At the DD-RSH-CAM level, Ta substituting for Li in ferroelectric LiNbO3 (remark: spin-orbit coupling matters here, and is left out; less sure for a partly filled d or f shell) shows a (2+/3+) defect level below the bottom of the conduction band of 0.85 eV.
According to binary-encounter-Bethe (BEB) theory on G0W0 levels//ωB97X-D3(BJ), gaseous Si(NMe2)3(OH) (name: tris(dimethylamino)(hydroxy)silane) (remark: not checked against measurements) has a peak position of the electron-impact ionization cross section of 74 eV.